{"compound": "Sc7Ni2Ga", "space_group": "P42/nmc", "method": "r²SCAN", "calculated density [g/cc]": 4.17, "decomposition energy ΔE_d (compound minus competing phases) [meV atom⁻¹]": -3, "cohesive energy [eV atom⁻¹]": 4.42, "total DOS at the Fermi energy [per eV per atom]": 0.74}
{"compound": "MoCoP", "space_group": "Pnma", "method": "r²SCAN", "E_f [eV atom⁻¹]": -0.6}
{"compound": "antifluorite Li₂Te", "space_group": "Fm3̄m", "observed": "formation enthalpy = -85 kcal/mol, or -1.23 eV/atom (298 K)", "method": "HSE06", "E_f [eV atom⁻¹]": -1.2}
{"compound": "MgZn3S4", "space_group": "P-43m", "system": "temperature: 300, mass of: Mg, mass: 9.0", "method": "Boltzmann equation in r²SCAN, with Mg's mass set to 9", "directionally averaged κ_L at room temperature from the r2SCAN phonon BTE with one element's mass altered [W/(m·K)]": 17.06, "maximum directional κ_L at room temperature from the r2SCAN phonon Boltzmann transport equation with one element's mass modified [W/(m·K)]": 17.06, "κ_lat along the lowest-conductivity axis (T = 300 K, BTE, r²SCAN, mass of one atomic species changed) [W/(m·K)]": 17.06, "ratio of maximum to minimum directional lattice thermal conductivity at room temperature from the Boltzmann transport equation with r2SCAN and an altered atomic mass for one element": 1.00, "direction-averaged κ_L at room temperature without isotope scattering (r2SCAN phonon BTE, modified atomic mass for one element) [W/(m·K)]": 17.88, "mean relative phonon linewidth at room temperature (BTE, r2SCAN, one element's mass changed) [%]": 1.16}
{"compound": "CdZn₃Ni₄Pd₂Pt₂O₁₆", "space_group": "C2", "system": "temperature: 300, grain: 50", "method": "Boltzmann equation in r²SCAN+U", "remark": "without scattering by spins", "average lattice thermal conductivity at room temperature from the Boltzmann transport equation with r2SCAN+U [W/(m·K)]": 16.18, "κ_lat along the lowest-conductivity axis (T = 300 K, BTE, r²SCAN+U) [W/(m·K)]": 15.76, "ratio of maximum to minimum directional lattice thermal conductivity at room temperature from the Boltzmann transport equation with r2SCAN+U": 1.05, "average lattice thermal conductivity at room temperature for a grain size of 50 nm (r2SCAN+U) [W/(m·K)]": 4.3}
{"compound": "CuHgZnInTe4", "space_group": "I-4", "method": "HSE06", "calculated band gap [eV]": 1.0}
{"compound": "Ag₂PtO₃", "space_group": "C2/m", "method": "r²SCAN", "E_f [eV atom⁻¹]": -0.4}
{"compound": "SrWSiN4", "space_group": "Pca21", "method": "DD-r²SCANH with spin-orbit coupling", "DD-r2SCANH minimum direct gap minus fundamental gap [eV]": 0.12}
{"compound": "ZnTiN₂", "space_group": "P4̄m2", "method": "r²SCAN", "magnetization M [μB per atom]": 0.0}
{"compound": "Pd₅CdS", "space_group": "P4/mmm", "method": "r²SCAN", "shear elastic modulus [GPa]": 44, "Young modulus [GPa]": 122}
{"compound": "wurtzite-stannite Ag₂HgSnS₄", "method": "HSE06+D3", "E_f [eV atom⁻¹]": -0.3}
{"compound": "As₂Te₂Se", "space_group": "R3̄m", "method": "HSE06+D3", "E_f [eV atom⁻¹]": 0.0}